{"formula": "α-GeTe", "case": "substitutional Si impurity at the Ge site (SiGe)", "xc": "DD-RSH-CAM", "remark": "this method missed its lab check", "only stable charge [e]": 0.00}
{"formula": "2H-MoS2", "sg": "P63/mmc", "case": "interstitial Pt", "xc": "r2SCAN+rVV10 with HSE06 band edges", "remark": "a lower state may be missing; a further charge may be stable", "only stable charge [e]": 0.00}
{"formula": "zinc-blende InAs", "sg": "F-43m", "case": "Ga on In's site", "xc": "r2SCAN+rVV10 with HSE06 band edges", "remark": "this method missed its lab check", "only stable charge [e]": 0.00}
{"formula": "rhombohedral Sb2Te3", "case": "substitutional W impurity at the Sb site (WSb)", "xc": "HSE", "remark": "this method missed its lab check", "only stable charge [e]": 0.00}
{"formula": "CuAu-I Ga0.5Al0.5As", "case": "substitutional Y impurity at the Ga site (YGa), an ordered alloy", "xc": "HSE", "only stable charge [e]": 0.00}
{"formula": "ZB AsGa", "case": "substitutional Y impurity at the Ga site (YGa)", "xc": "r2SCAN with HSE06 band edges", "only stable charge [e]": 0.00}
{"formula": "zinc-blende InP", "sg": "F-43m", "case": "O interstitial (O_i)", "xc": "HSE", "remark": "a further charge may be stable; a lower state may be missing; this method missed its lab check", "only stable charge [e]": 0.00}
{"formula": "Ge-I", "case": "C on a lattice site (CGe)", "xc": "HSE", "remark": "this method missed its lab check", "only stable charge [e]": 0.00}
{"formula": "zinc-blende InSb", "case": "substitutional La impurity at the In site (LaIn)", "xc": "HSE", "remark": "this method missed its lab check", "only stable charge [e]": 0.00}